Within HSE06 hybrid DFT, Hf1 Pd1 Rh1 Sn1 (space group F-43m, #216) is found to have a D(E) averaged from about 0.4 eV below to about 0.4 eV above E_F of 0.431 states/eV per atom.
Cr1 Ni1 P1 (space group P-62m, #189) was studied in DFT (PBEsol), where its D(E) averaged from about 0.4 eV below to about 0.4 eV above E_F equals 0.901 states/eV per atom, its degree of spin polarisation around E_F equals -4.29 % and its maximum site-projected spin moment equals 1.004 Bohr magnetons.
A Cu_{Ir} center in Ir3 Mo2 Rh3 (space group P-6m2, #187) (substituted fraction x = 1/9) was studied in r2SCAN meta-GGA, where its D(E) averaged from about 0.4 eV below to about 0.4 eV above E_F equals 0.732 states/eV per atom.
famatinite Cu3SbS4 (space group I-42m) was studied in BEEF-vdW, where its D(E) averaged from about 0.4 eV below to about 0.4 eV above E_F equals 0.376 states/eV per atom.